DFT results

Calculations on W at the Σ5 (210)[001] symmetric tilt grain boundary in fcc Rh (substituting for Rh, 3.1 solute atoms per nm²) with r2SCAN meta-GGA yield a minimum W-Rh internuclear distance of 2.56 Å, a net Bader charge of the W solute atom of 1.16 e and a Δδn (normal expansion, relative to clean GB) of 0.03 Å.